Calculated properties

compound & symmetry & case & observed & method & remark & result \\
\hline
VGaPb$_{2}$O$_{6}$ & P4/mmm, #123 & P = 4 GPa & - & PET-OMat-S (machine-learned potential) & - & volume 12 Å³ per atom \\
ordered Sn$_{0.1}$Ge$_{0.7}$Si$_{0.2}$ & R3m, #160 & - & - & PET-OMat-S (machine-learned potential) & without LO-TO splitting & highest zone-center phonon frequency 380 cm⁻¹ \\
In$_{3}$Ag$_{2}$ & C2/m, #12 & - & - & SevenNet-0 (machine-learned potential) & - & volume 23 Å³ per atom \\
half-Heusler IrMnSb & F-43m & - & - & DFT-PBEsol & - & elastic constant C12 133.5 GPa; elastic constant C44 50.84 GPa; largest spin moment on one atom 3.203 μB; Poisson's ratio (Hill average) 0.370; longitudinal speed of sound in a polycrystal 4.420 km/s; transverse speed of sound in a polycrystal 2.006 km/s \\
Na$_{2}$K$_{2}$OI$_{2}$ & I4/mmm, #139 & - & - & DFT-PBEsol & doubtful & hole mass (harmonic mean over directions) 1.444 m_e \\
rock-salt InAs & Fm-3m & - & InAs (F-43m): shear modulus 28 GPa, Young's modulus 74 GPa & r2SCAN+SOC & - & density of states within about 0.2 eV of the Fermi level 0.540 states/eV per atom; mean Fermi velocity 7.677 10⁵ m/s; shear modulus (Hill average) 33.34 GPa; Young's modulus (Hill average) 86.72 GPa; elastic constant C11 148.7 GPa; elastic constant C12 34.38 GPa \\
ordered Zr$_{0.5}$Ti$_{0.5}$N & P$\bar{6}$m2, #187 & - & - & DFT-PBEsol & without LO-TO splitting & highest zone-center phonon frequency 680 cm⁻¹ \\
ordered Sn$_{0.2}$Si$_{0.8}$C & Imm2, #44 & -1.5% equibiaxial strain in (001) & - & DFT-PBE & - & longest distance from Sn to its first shell of neighbours 2.154 Å; strain normal to the (001) plane 1.048 % \\